HfTe2 (P-3m1), sheet, 4 layers by PBE+D3(BJ) → cleavage energy 0.55 J/m^2
NiAs-type PtSn (P6₃/mmc, hexagonal), Ga substitutional on Pt (Ga_Pt), 1 in every 16 substituted by DFT-PBEsol → DOS within ~0.4 eV of E_F 0.399 states/eV per atom
BiSbTe₃ (R3m, rhombohedral), two-dimensional crystal, 3 ML by r2SCAN+rVV10 (remark: doubtful) → ionization potential (IP) 4.89 eV
AlB₃N₄ (Pm, monoclinic) by PET-OMat-S (machine-learned potential) → mean atomic volume 7.7 Å³ per atom
marcasite-type ruthenium diantimonide, Fe substitutional on Ru (Fe_Ru), doped with 12.5% iron and biaxially strained by -2.4% in the (001) plane by mBJ → total magnetization of the cell 2 μ_B, largest single-site spin moment (m_max) 1.877 μ_B
Fe₆PtNi (P4/mmm, tetragonal) by DFT-PBE → DOS within ~0.4 eV of E_F 0.900 states/eV per atom, spin polarization near E_F -62.33 %, largest single-site spin moment (m_max) 2.857 μ_B
D022 VNi₃, (100) surface, thickness t = 7.0 Å by DFT-PBE → work function 4.63 eV
HfZr₂N₃ (P2₁/m, monoclinic), (100) surface, thickness t = 16.8 Å by DFT-PBE → average nearest-neighbor distance 2.212 angstrom, z_max − z_min of the slab's atomic positions 15.54 angstrom, shortest nearest-neighbor distance 2.039 angstrom
PtPdSi₂ (Pmc2₁, orthorhombic) by MACE-MPA-0 (machine-learned potential) → mean atomic volume 15.0 Å³ per atom
In3Ga2P4As (R3m) by DFT-PBE → min. optical phonon freq. at Γ (imag. as negative) 39.54 cm-1
Li2TaSbO6 (R3), neutral Sb vacancy, 40-atom cell, from the pure elements by SevenNet-0+D3(BJ) (machine-learned potential) → defect formation energy 12.65 eV
ZnGePAs (R3m, rhombohedral), Al substitutional on Zn (Al_Zn), 1 in every 7 substituted by PET-MAD-S 1.6 (machine-learned potential) → substitutional energy -0.59 eV